Calculated properties

| compound | space group | case | functional | remark | result |
|---|---|---|---|---|---|
| B2 WMo | Pm-3m | -4.5% uniaxial strain along [111] | EAM (force field) | - | energy relative to the unstrained cell 41.30 meV/atom; uniaxial stress, positive in tension -19.62 GPa |
| α-LiGaO2 | R-3m | -1% uniaxial strain along [0001] | PBEsol | - | energy relative to the unstrained cell 0.697 meV/atom; uniaxial stress, positive in tension -2.056 GPa |
| VTiCN | P4/mmm | +2% strain applied along the [001] axis | PBEsol | doubtful | energy relative to the unstrained cell 6.126 meV/atom |
| ordered In0.75Ga0.25Te | I422 | +1.5% biaxial strain parallel to (001) | PET-MAD-S 1.6 (machine-learned potential) | - | energy relative to the unstrained cell 1.763 meV/atom; mean in-plane stress, positive in tension 0.580 GPa |
| ordered Hf0.25Ti0.75O2 | Cmmm | -1% biaxial strain parallel to (001) | SevenNet-l3i5 (machine-learned potential) | - | energy relative to the unstrained cell 2.312 meV/atom; mean in-plane stress, positive in tension -3.346 GPa |
| SnSi7 | P-43m | -0.5% biaxial strain in the (001) plane | PET-OMAD-S (machine-learned potential) | - | energy relative to the unstrained cell 0.368 meV/atom; mean in-plane stress, positive in tension -0.574 GPa |
| TiTa4NbC6 | P3m1 | +2.4% strain applied along the [0001] axis | PET-OMat-S (machine-learned potential) | - | energy relative to the unstrained cell 7.418 meV/atom; uniaxial stress, positive in tension 9.095 GPa |
| RuCo3Ge2Si2 | Cm | under biaxial strain of -3% in the (001) plane, other dimensions fixed | MACE-MPA-0 (machine-learned potential) | - | energy relative to the unstrained cell 32.04 meV/atom; mean in-plane stress, positive in tension -13.89 GPa |
| β-SrSi2 | - | -0.75% biaxial strain parallel to (001) | PET-OMAD-S (machine-learned potential) | - | energy relative to the unstrained cell 0.852 meV/atom; mean in-plane stress, positive in tension -0.841 GPa |
| ZrSe2 | - | two-dimensional (2D) nanosheet, in-plane uniaxial ε = +6%, ⊥ shortest lattice translation, other dimensions kept constant | PBEsol | - | energy relative to the unstrained cell 28.23 meV/atom; uniaxial stress, positive in tension 3.562 N/m |
| PtCu6 | R-3m | -3% biaxial strain in the (0001) plane | EAM (force field) | - | energy relative to the unstrained cell 20.74 meV/atom; mean in-plane stress, positive in tension -10.07 GPa |
| orthorhombic BiF3 | - | -1.5% biaxial strain parallel to (001) | PBE | - | energy relative to the unstrained cell 2.860 meV/atom; mean in-plane stress, positive in tension -1.872 GPa |